First-principles data

Q: What does r2SCAN+rVV10 give for the reaction [C6H14Si]H* + RuO4 → [C6H14Si]ORuO2(OH)* at a full inhibitor layer of butyl(dimethylamino)dimethylsilane (bound by SiMe2(nBu)(NMe2) + H* → SiC6H15* + C2H7N; 2.1 per nm²), less one molecule per cell, on amorphous SiO₂ with 4.1 OH per 100 Å² of surface (simulation cell cross-section 1.45 nm²) (remark: not checked against measurements; one patch of a glass that a learned potential made; the slab has a lower form)?
A: The apparent barrier (transition state vs. separated reactants) is 0.60 eV, the activation energy Ea referenced to the adsorbed state is 1.15 eV and the reaction energy from the separated reactants to the adsorbed products is -1.09 eV.

Q: What does optB88-vdW//r2SCAN+rVV10 give for the reaction [C6H6N]* + CoCp2 → C5H5* + [C6H6N]Co(C5H5) (CoCp2 = bis(cyclopentadienyl)cobalt) at a full inhibitor layer of aniline (bound by aniline → C6H6N* + ½ H2; 5.4 per nm²) on clean Cu(111) surface (simulation cell cross-section 1.48 nm²) (remark: not checked against measurements; a surface atom is drawn up, over an unknown barrier; an inhibitor lifts off the surface, over an unknown barrier; from a constrained structure, not a true saddle)?
A: The apparent barrier (transition state vs. separated reactants) is 2.30 eV and the activation energy Ea referenced to the adsorbed state is 3.07 eV.

Q: What does optB88-vdW//r2SCAN+rVV10 give for the reaction [C2H3O2]* + Hf(OiPr)4 → OiPr* + [C2H3O2]Hf(OiPr)3* (Hf(OiPr)4 = tetraisopropoxohafnium) at a full inhibitor layer of acetic acid (bound by AcOH → C2H3O2* + ½ H2; 7.4 per nm²) on clean W(110) surface (simulation cell cross-section 1.48 nm²) (remark: not checked against measurements; from a constrained structure, not a true saddle)?
A: The apparent barrier (transition state vs. separated reactants) is 6.05 eV and the activation energy Ea referenced to the adsorbed state is 7.21 eV.

Q: What does optB88-vdW//r2SCAN+rVV10 give for the reaction O-H* + MoCl5 → O-MoCl4* + HCl at a full inhibitor layer of trimethoxy(propyl)silane (bound by Si(nPr)(OMe)3 + H* → SiC5H13O2* + CH4O; 1.8 per nm²) on TiN(111) with a full monolayer of O at the next-layer N lattice sites and 1/3 ML H bonded to O (simulation cell cross-section 1.62 nm²) (remark: not checked against measurements; from a constrained structure, not a true saddle)?
A: The apparent barrier (transition state vs. separated reactants) is -0.88 eV and the increase in TS energy caused by the inhibitor, relative to the uninhibited surface, each at its best site is 0.16 eV.

Task: estimate the HSE06-D3(BJ)//r2SCAN+rVV10 result for the reaction [CO2]H* + RuO4 → [CO2]ORuO2(OH)* at a full inhibitor layer of HCOOH (bound by HCOOH + NH2* → CHO2* + NH3; 4.3 per nm²), less one molecule per cell, on amorphous Si3N4 with 4.3 NH2 and 4.3 NH per nm² (1.16 nm² cell) (remark: not checked against measurements; its edge-sharing tetrahedra may be unusually reactive; one patch of a glass that a learned potential made; the slab has a lower form).
Answer: apparent barrier (transition state vs. separated reactants) 0.15 eV, activation energy Ea referenced to the adsorbed state 0.76 eV and reaction energy from the separated reactants to the adsorbed products -3.06 eV

Q: What does optB88-vdW//r2SCAN+rVV10 give for the reaction O-H* + MoO2Cl2 → O-MoO2Cl* + HCl at a full inhibitor layer of pivalic acid (bound by tBuCOOH + OH* → C5H9O2* + H2O; 3.6 per nm²) on amorphous Al₂O₃ with 7.2 OH per 100 Å² of surface (simulation cell cross-section 1.11 nm²) (remark: not checked against measurements; a higher saddle may lie on the way; from a constrained structure, not a true saddle; one patch of a glass that a learned potential made; the slab has a lower form; the true top may be higher)?
A: The apparent barrier (transition state vs. separated reactants) is 2.30 eV and the activation energy Ea referenced to the adsorbed state is 2.71 eV.

Q: What does optB88-vdW//r2SCAN+rVV10 give for the reaction O-[C3H9Si]* + HfCpCl3 → O-Hf(C5H5)Cl2* + [C3H9Si]Cl (HfCpCl3 = trichloro(cyclopentadienyl)hafnium) at a full inhibitor layer of (dimethylamino)trimethylsilane (bound by SiMe3(NMe2) + H* → SiC3H9* + C2H7N; 2.5 per nm²) on amorphous HfO₂ with 6.7 OH per 100 Å² of surface (simulation cell cross-section 1.19 nm²) (remark: not checked against measurements; from a constrained structure, not a true saddle; one patch of a glass that a learned potential made; the products lie above the transition state)?
A: The apparent barrier (transition state vs. separated reactants) is -0.13 eV.

Task: estimate the rev-vdW-DF2//r2SCAN+rVV10 result for the reaction Hf(NMe2)4 → C8H23HfN4* + H* (by C-H scission; Hf(NMe2)4 = tetrakis(dimethylamido)hafnium) at a full inhibitor layer of butanethiol (bound by BuSH → C4H9S* + ½ H2; 5.9 per nm²), less one molecule per cell, on clean Mo(110) surface (simulation cell cross-section 1.54 nm²) (remark: not checked against measurements; a higher saddle may lie on the way; an unconfirmed saddle).
Answer: apparent barrier (transition state vs. separated reactants) 2.25 eV, activation energy Ea referenced to the adsorbed state 2.76 eV and increase in TS energy caused by the inhibitor, relative to the uninhibited surface, each at its best site 5.07 eV

Q: What does r2SCAN+rVV10 give for the reaction [C2H3O2]* + HfI4 → I* + [C2H3O2]HfI3* at a full inhibitor layer of acetic acid (bound by AcOH → C2H3O2* + ½ H2; 7.6 per nm²) on clean Ru(0001) surface (simulation cell cross-section 1.57 nm²) (remark: not checked against measurements)?
A: The apparent barrier (transition state vs. separated reactants) is 1.25 eV and the activation energy Ea referenced to the adsorbed state is 1.73 eV.

Task: estimate the rev-vdW-DF2 on r2SCAN+rVV10 geometries result for the reaction Al-O + H2O → Al-OH + H-O of one molecule with one Al-O bond in Al₂SiO₅ (amorphous) (attack on the Al of one AlO4 unit, at a 1.7 Å bond selected for a low-lying TS and product, leaving O shared by 2 Al at an angle of 126°) (remark: barely checked against measurements; a learned potential made the glass; other bonds change too; probably about 0.2 eV too low, to judge by coupled cluster on molecules; the search is unsure in glasses with a metal; the attacked bond doesn't fully break).
Answer: TS energy (relative to the isolated molecule and bare glass) -1.02 eV

Q: What does PBE0-D3(BJ) on r2SCAN+rVV10 geometries give for the reaction Ti-O + H2O → Ti-OH + H-O of one molecule with one Ti-O bond in SrTiO₃ (amorphous) (one representative bond, r = 1.78 Å, attacked atom Ti (neighbors O ×4), leaving atom O (neighbors Ti ×1, Sr ×3, angles to the bond 99°/108°/133°)) (remark: barely checked against measurements; a learned potential made the glass; other bonds change too; probably about 0.2 eV too low, to judge by coupled cluster on molecules; the search is unsure in glasses with a metal; the attacked bond doesn't fully break)?
A: The TS energy (relative to the isolated molecule and bare glass) is 0.50 eV.

Task: estimate the rev-vdW-DF2 on r2SCAN+rVV10 geometries result for the reaction Si-C + HCl → Si-Cl + H-C of one molecule with one Si-C bond in organosilicate glass (SiCOH) with CH2 as a quarter of its bridges (modelled as Si32C16O48H32) (mean over 3 typical bonds) (remark: barely checked against measurements; the glass is a bond-switching model; probably about 0.2 eV too low, to judge by coupled cluster on molecules).
Answer: TS energy (relative to the isolated molecule and bare glass) 1.73 eV and activation energy Ea from the lowest-energy pre-reaction state at the bond 1.98 eV